Computed values

## α-cristobalite SiO2(101) with 2.4 OSiMe3 and 2.4 OH per nm², etch step (*O)Si(CH3)3 + SF4(g) → (*O)SiF(CH3)2 + CH3(SF3)(g) (SF4 replacing CH3), 1.63 nm² cell
RPBE//r²SCAN+rVV10 results
remark: not checked against measurements; a better way to the gas may need less
desorption energy of the gaseous product: -0.32 eV

## biaxially strained H-covered Si(001)-(2×1), ε = +1.5%, reaction H* + H* → H2(g) (recombinative desorption; both atoms leave one Si atom) with both atoms from the first of two neighbouring top atoms that aren't dimerised (SiH-H and SiH-H), slab model with a 2.44 nm² lateral cell
ωB97M-V//r²SCAN+rVV10 with a CCSD(T) cluster correction results
remark: not checked against measurements; includes a rearrangement after desorption
desorption energy of the gaseous product: -0.17 eV

## Mo(110) bearing 3.6 terrace Cl per nm², etch step *MoCl3 + *Cl → MoCl4(g) (the Mo is an adatom, and takes Cl from the terrace), periodic surface cell, 1.12 nm² in area
r²SCAN+rVV10 results
remark: not checked against measurements; a structure isn't fully relaxed; the open-shell product is less sure
desorption energy of the gaseous product: 5.67 eV

## H-covered Si(001)-2×1, with its top three layers of Ge, reaction H* + H* → H2(g) (recombinative desorption; both atoms leave one Ge atom) with both atoms from the first of two neighbouring top atoms that aren't dimerised (GeH-H and GeH-H), 2.36 nm² cell
r²SCAN+rVV10 results
remark: not checked against measurements; includes a rearrangement after desorption
desorption energy of the gaseous product: -0.23 eV